{"compound": "ScPtIn2", "space_group": "Cmcm, No. 63", "method": "r²SCAN", "ΔHf [eV/atom]": -0.8}
{"compound": "Sr2BiFeO5", "space_group": "Cmc21, No. 36", "method": "r2SCAN+U", "ΔHf [eV/atom]": -2.2}
{"compound": "CaPdZn3", "space_group": "Cmcm, No. 63", "method": "r²SCAN", "ΔHf [eV/atom]": -0.4}
{"compound": "TaSb3O8", "space_group": "P1", "method": "r²SCAN", "ΔHf [eV/atom]": -2.0}
{"compound": "Sc4RhCu3", "space_group": "Pmmm", "method": "r²SCAN", "ΔHf [eV/atom]": -0.5}
{"compound": "La5CoSi2", "space_group": "Pbam, No. 55", "method": "r²SCAN", "ΔHf [eV/atom]": -0.5}
{"compound": "BaPb5Br12", "space_group": "C2/m, No. 12", "method": "r2SCAN+rVV10", "ΔHf [eV/atom]": -1.2}
{"compound": "Hf4CTe5", "space_group": "C2/m, No. 12", "method": "r²SCAN", "ΔHf [eV/atom]": -0.9}
{"compound": "ordered Ta0.5Nb0.5O2", "space_group": "P2/c, No. 13", "method": "r²SCAN", "ΔHf [eV/atom]": -2.8}
{"compound": "Ba2PtZn3Ga4", "space_group": "P-4m2, No. 115", "method": "r²SCAN", "ΔHf [eV/atom]": -0.5}
{"compound": "HfCo8Zn3", "space_group": "P3m1, No. 156", "method": "r²SCAN", "ΔHf [eV/atom]": 0.0}
{"compound": "Y5Ir4Si14", "space_group": "P21/c, No. 14", "method": "r²SCAN", "ΔHf [eV/atom]": -0.8}
{"compound": "ordered LaGe0.25Si0.75", "space_group": "Cm, No. 8", "method": "r²SCAN", "ΔHf [eV/atom]": -0.8}
{"compound": "HoPSe4", "space_group": "P-1, No. 2", "method": "r2SCAN+rVV10", "ΔHf [eV/atom]": -1.0}
{"compound": "HgAsBr", "space_group": "P21/m, No. 11", "method": "r2SCAN+rVV10", "ΔHf [eV/atom]": -0.3}
{"compound": "yttrium disilicide", "space_group": "C2/m, No. 12", "method": "r²SCAN", "ΔHf [eV/atom]": -0.6}
{"compound": "C12H20F2GeN2O2", "space_group": "C2/c, No. 15", "method": "r2SCAN+rVV10", "ΔHf [eV/atom]": -0.4}
{"compound": "Ba3CaU2O9", "space_group": "P-3m1, No. 164", "method": "r2SCAN+U", "ΔHf [eV/atom]": -3.5}
{"compound": "LaPdPtIn2", "space_group": "P4/nmm", "method": "r²SCAN", "ΔHf [eV/atom]": -0.8}
{"compound": "Ga2AlCrS6", "space_group": "C2/c, No. 15", "method": "r²SCAN", "ΔHf [eV/atom]": -1.0}
{"compound": "Li5GaO4", "space_group": "Pbca", "method": "r²SCAN", "ΔHf [eV/atom]": -2.1}
{"compound": "Hf3Ga2Al4", "space_group": "C2/m, No. 12", "method": "r²SCAN", "ΔHf [eV/atom]": -0.4}
{"compound": "Ac2AgNiO6", "space_group": "P21/c, No. 14", "method": "r2SCAN+U", "ΔHf [eV/atom]": -2.2}
{"compound": "CaPdGa", "space_group": "Pbcm, No. 57", "method": "r²SCAN", "ΔHf [eV/atom]": -0.7}